Simulation summary

According to r2SCAN+U, the (100) facet of Na5MnO4 [Pmn21] (NaMnO2-terminated, with Na beneath and, on the other side, Na-terminated, with Na and O beneath) has a surface energy averaged over both terminations of 0.78 J m⁻², a depth of empty surface states below the conduction band minimum of 0.35 eV and a mean tensile surface stress averaged over in-plane directions of 0.0 N/m.

At the r2SCAN level, the (100) facet of Y3ScAg4 [P4/mmm] (terminated by half a plane of Ag, with Y3Sc beneath) shows a surface energy averaged over both terminations of 1.32 J m⁻² and a mean tensile surface stress averaged over in-plane directions of 0.8 N/m.

At the r2SCAN+rVV10 level, the (100) facet of Cu2CdIn2Se5 [Cm] (CuSe-terminated, with Se beneath and, on the other side, InSe-terminated, with CuSe beneath) shows a surface energy averaged over both terminations of 0.66 J m⁻² and a mean tensile surface stress averaged over in-plane directions of 0.6 N/m.

According to r2SCAN, the (10-10) facet of ScRhAs [P-62m] (Rh-terminated, with As beneath and, on the other side, ScRhAs-terminated, with Rh beneath) has a surface energy averaged over both terminations of 1.54 J m⁻² and a mean tensile surface stress averaged over in-plane directions of 2.5 N/m.